Simulation summary

Ir5Zn2SiB2 (P4/mbm, no. 127) by DFT (r2SCAN) => mean interband ε2 from 800 to 2500 nm 22
HfCoPt2 (I4/mmm, no. 139) by DFT (r2SCAN) => interband ε2 (0.5 eV) 5.9, interband ε2 (0.75 eV) 12, interband ε2 (1 eV) 16, interband ε2 (1.25 eV) 19, interband ε2 (1.5 eV) 26, interband ε2 (2 eV) 21